Computed values

- Hf3Zr2C2N3 [C2/m], Ti substituting for Zr, 1 in 6: r²SCAN electronic DOS in a window of about ±0.4 eV centered on the Fermi energy 0.226 states/eV per atom